First-principles data

When the (211) facet of SrF<sub>2</sub> (strontium fluoride) in Fm-3m (fluorite, relaxed 1×1 slab, thickness 15.4 Å, interlayer spacing at the cut 1.18 Å, mixed Sr–F termination on both faces) is calculated with r2SCAN (remark: the clean faces are a reconstruction, which may need heat to form; may be a surface state), the ionization potential (IP) of the highest occupied state is 7.88 eV.
We ran r2SCAN+rVV10 on the (0001) facet of WS<sub>2</sub> (tungsten disulfide) in P6<sub>3</sub>/mmc (2H polytype, slab of 25.0 Å relaxed in 1×1, cut where the atomic planes are 3.12 Å apart, symmetric S termination) (remark: may be a surface state) and found that its ionization potential (IP) of the highest occupied state is 5.36 eV.